Ge substituting for Ga, with H added, near the a-Al2O3/a-InGa3Zn2O8 interface, 2.1 Å into the a-InGa3Zn2O8 from interface 1
functional: HISS
remark: one site in one model; the glass itself may hold the carrier; includes a wider rearrangement of the stack; the same calculation in HSE06 missed its lab check
trap energy ET − EV for the +2/0 transition, with respect to the a-InGa3Zn2O8 valence band: 3.59 eV

vacant Ga site with added H near the interface between amorphous HfO2 and the amorphous InGa3Zn2O8 beneath it, 3.0 Å into the a-InGa3Zn2O8 from interface 1
functional: HISS
remark: one site in one model; a metastable level in HSE06; the glass itself may hold the carrier; includes a wider rearrangement of the stack; the same calculation in HSE06 missed its lab check
trap energy ET − EV for the 0/-1 transition, with respect to the a-InGa3Zn2O8 valence band: 3.15 eV